First-principles data

| crystal | case | functional | remark | result |
|---|---|---|---|---|
| amorphous Al2O3 with 7.2 OH per nm² | reaction [C6H6N]* + Mo(PhEt)2 → [C6H6N]Mo(PhEt)* + PhEt (Mo(PhEt)2 = bis(ethylbenzene)molybdenum) at a full inhibitor layer of aniline (bound by aniline + OH* → C6H6N* + H2O; 4.5 per nm²), less one molecule per cell,, 1.11 nm² cell, gas at 10 Pa | transition-state theory on optB88-vdW//r2SCAN+rVV10 | not checked against measurements; from a constrained structure, not a true saddle; one patch of a glass that a learned potential made; the constraint may raise the top; the slab has a lower form; with estimated vibrations | log10 of the site-normalised net rate (s⁻¹) at 150 °C, parallel reactions not considered -33.9; log10 of the site-normalised net rate (s⁻¹) at 250 °C, parallel reactions not considered -27.9; log10 of the site-normalised net rate (s⁻¹) at 350 °C, parallel reactions not considered -23.8 |
| (2×1) Si$_{0.5}$Ge$_{0.5}$(100) with one hydrogen atom chemisorbed on each atom of the surface dimers | etch step (*Si)2(*SiH)Ge(OH) + H2O(g) + H2O(g) → (*Si)(*SiH)Ge(OH)2 + *SiH + H2O(g) (H2O breaking the Ge-Si back bond, with a second H2O as the proton's relay), central Ge with r(Ge–O) = 1.81 Å and r(Ge–Si) = 2.40, 2.41, 2.46 Å before reaction, scissile bond 2.41 Å, A$_{cell}$ = 1.22 nm² | transition-state theory on HSE06-D3(BJ)//r2SCAN+rVV10 with a ωB97M-V cluster correction | r2SCAN+rVV10 missed its lab check on barriers; one random arrangement of the alloy | log base 10 of the per-second reaction rate constant of the adsorbed species at 25 °C -24.9; log base 10 of the per-second reaction rate constant of the adsorbed species at 250 °C -9.3; log base 10 of the per-second reaction rate constant of the adsorbed species at 600 °C -1.0 |